Simulation summary

the Mo(CO)6/H2O process for Mo, Mo(CO)6(g) + 3 H2O(g) → Mo(s) + 3 CO2(g) + 3 CO(g) + 3 H2(g) was studied in CCSD(T) with measured sublimation enthalpies, where its reaction enthalpy at 298 K equals 1.49 eV.
Within r²SCAN+rVV10//rev-vdW-DF2, the reaction Mo((CH3)3CN)(N(CH3)2)2* → Mo(N(CH3)2)2* + (CH3)3CN* on Si-terminated Mo5Si3(110) (remark: this method puts whole depositions too far uphill) is found to have a reaction energy (each species adsorbed separately) of -0.93 eV.
Within ωB97M-V//ωB97X-D3(BJ), the gas-phase dissociative ionization e⁻ + Mo(CO)5(NMe3) → Mo(CO)5⁺ + NMe3 + 2 e⁻ (remark: not checked against measurements; far from the other functionals) is found to have a thermochemical threshold energy at 0 K of 9.15 eV.
interstitial Ru in amorphous Sc2O3 (in charge state +3, E_F = (E_VBM + E_CBM)/2, averaged over the most favourable site per cell) was studied in DD-PBE0 on r²SCAN geometries (remark: not checked against measurements; a learned potential made the glass), where its solution energy (against a free Ru atom) equals -3.10 eV.
Within spin-polarized r²SCAN+rVV10 on geometries relaxed without spin, a shorted capacitor of polar (Pca21) HfO2 (001) between Ti-ended TiN(111) electrodes (8 cation planes thick, rock-salt TiN strained to fit the film, abrupt single-domain model, polarization counted from cubic fluorite, polarized from bottom to top, with one O moved from the film's outermost layer into the electrode at the bottom interface, one per 79 Å², neutral cell) (remark: the same calculation in r2SCAN+rVV10 missed its lab check; an electrode reconstructed; the defect may be spread over several sites; includes a slide or shear of the stack) is found to have an energy to move that O into the electrode of 0.60 eV.
Within PW6B95-D3(BJ)//ωB97X-D3(BJ), the gas-phase abstraction Co(EtCp)2 + CH3 → Co(cyclo[C(CHCH3)CHCHCHCH])(EtCp) + CH4 (remark: the same calculation in ωB97M-V missed its lab check on activation energies) is found to have an activation enthalpy at 298 K (from separated reactants, triplet path) of 19.7 kJ/mol.
Within PW6B95-D3(BJ)//ωB97X-D3(BJ), the gas-phase protolysis Pt(CH3)2(NH2)Cp + NH3 → Pt(CH3)(NH2)2Cp + CH4 (remark: the same calculation in ωB97M-V missed its lab check on activation energies) is found to have an activation enthalpy at 298 K (from separated reactants, singlet path) of 175.3 kJ/mol.
A pair made of iron on the gallium site and zinc on the gallium site in β-Ga2O3 (C2/m) (charge 0, spin 2, on the Ga site with 4 O at a mean 1.84 Å and the Ga site with 6 O at a mean 2.00 Å, about C1 symmetry, nucleus: O with 2 Ga at 1.85 to 1.94 Å and 1 Fe at 1.96 Å, 1.96 Å from the atom with the most spin) was studied in r²SCAN on HSE06 geometries, where its quadrupole coupling eQVzz/h of ¹⁷O equals 4.28 MHz and its net spin on the atom (in its Voronoi cell) equals 0.168 electrons.
Within r2SCAN meta-GGA, an O atom (bonded to 2 In and 2 Ga; 3.58 Å from the defect) at an O vacancy (charge 0; the missing O was bonded to 3 In and 1 Ga; nearest metals Ga at 1.5 Å, In at 2.0 Å, In at 2.4 Å, In at 2.5 Å and Ga at 3.5 Å) in amorphous oxide of In and Ga in the atomic ratio 1:1 (remark: such values missed their lab check; a learned potential made the glass) is found to have a quadrupole coupling C_Q of ¹⁷O of -1.84 MHz and a field-gradient asymmetry η of 0.30.
Within HSE06 hybrid DFT, Se on P's site in Ga3AlP4 (P-43m) (an ordered alloy) (remark: a less sure level; may be too deep; this method missed its lab check) is found to have a transition level above valence band (+1/0) of 2.15 eV and a transition level below conduction band (+1/0) of 0.14 eV.
Within PBEsol ΔSCF on r²SCAN+rVV10 geometries, a C atom (in C6H14N; bonded to H, N and 2 C; one of 2 alike) of the adsorbed product of the step SiH3(NiPr2) → SiH3* + NiPr2* on bare r-TiO2(110) (rutile phase) (adsorbate coverage of 0.87 per nm²) (remark: its lab check passed, but had no case like this; the product may have lower forms) is found to have a core-level C 1s binding energy (from the vacuum level of the adsorbate-free surface, calibrated to one measured line) of 291.22 eV.
Within DD-r²SCAN, Li on Mg's site next to Na on Mg's site in MgO (Fm-3m) (in its lowest form at each charge) (remark: the supercell may bias an open shell's anisotropy; not checked against measurements) is found to have a slope of the formation energy with tensile biaxial strain in the (001) plane (charge 0, minimum over orientations) of -115 meV/%, a slope of the formation energy with tensile biaxial strain in the (001) plane (charge 0, maximum over orientations) of -96 meV/%, a slope of the formation energy with tensile strain under uniaxial stress along [110] (charge 0, minimum over orientations) of -89 meV/% and a slope of the formation energy with tensile strain under uniaxial stress along [110] (charge 0, maximum over orientations) of -19 meV/%.